formula & space group & system & method & remark & result \\
\hline
Na$_{2}$FeO$_{4}$ & Cmcm & under biaxial strain of -2.4% in the (001) plane & PBE & - & maximum atom-resolved spin moment 1.179 μ_B; strain energy 3.125 meV atom⁻¹; mean in-plane normal stress in the tension-positive convention -1.528 GPa \\
NiCl$_{2}$ & - & sheet & PBE & - & maximum atom-resolved spin moment 1.465 μ_B \\
Co$_{3}$NiSi$_{8}$ & C2/m & under biaxial strain of +0.8% in the (100) plane & PET-OMat-S (machine-learned potential) & - & strain energy 1.345 meV atom⁻¹; mean in-plane normal stress in the tension-positive convention 2.073 GPa \\
ZnAl$_{2}$O$_{4}$ spinel & - & uniaxial strain ∥ [111]: +0.75% & SevenNet-l3i5 (machine-learned potential) & - & strain energy 0.550 meV atom⁻¹; uniaxial stress (tension positive) 2.413 GPa \\
TaS$_{2}$ & - & sheet & PBE & - & E$_{vac}$ − E$_{F}$ 5.91 eV \\
LaFeZn$_{2}$ & P4/mmm & - & PET-OMat-S (machine-learned potential) & not the ground state; without LO-TO splitting & highest phonon wavenumber at q = 0 (without LO–TO splitting) 202 1/cm \\
AuSbTe2 & R3m & -4.5% biaxial strain in the (11-20) plane & PBEsol & - & near-Fermi-level density of states (DOS, window half-width ≈ 0.2 eV) 0.561 states/eV per atom \\
In$_{3}$AlO$_{6}$ & R3 & - & PBEsol & - & computed smallest direct gap 1.601 eV \\
SrCaHf$_{2}$O$_{6}$ & P4/mmm & - & PBE & - & cell volume per atom 14.1 A^3/atom \\
wurtzite CdS & P63mc & +1.5% biaxial strain in the (0001) plane & PET-OMat-S (machine-learned potential) & - & strain energy 3.161 meV atom⁻¹; mean in-plane normal stress in the tension-positive convention 1.281 GPa \\
Ba$_{2}$O$_{3}$ & I4$_{1}$md & - & PBE & - & cell volume per atom 19.8 A^3/atom \\
RbMgF$_{3}$ & Pm$\bar{3}$m & constrained to the CsMgF$_{3}$ lattice & HSE06@PBE & - & computed band gap 8.90 eV \\